Computed values

When a wurtzite Al0.67Sc0.33N(0001) film sandwiched between two Mo(110) electrodes under short-circuit boundary conditions (8 cation planes thick, ordered alloy with zigzag chains of the rarer cation, bcc Mo strained to fit the film, single domain, with In in place of all the outermost cations at its top interface, polarized toward the top interface, at the interface that the polarization points toward) is calculated with r²SCAN+rVV10 (remark: not checked against measurements; an interface reacted; the film reconstructed here), the areal density of N(film)–Mo(electrode) contacts is 10.9 per nm², the d_min(N_film–Mo_electrode) is 2.01 Å, the ⟨d⟩ of N(film)–Mo(electrode) contacts is 2.06 Å, the areal density of In(film)–Mo(electrode) contacts is 19.3 per nm², the d_min(In_film–Mo_electrode) is 2.80 Å and the ⟨d⟩ of In(film)–Mo(electrode) contacts is 3.09 Å.